1. Zn3PI3 (P31): r2SCAN+rVV10 V/N 29.3 Å³ per atom
2. BiSeBr (Pmn2₁): r2SCAN+rVV10 V/N 30.7 Å³ per atom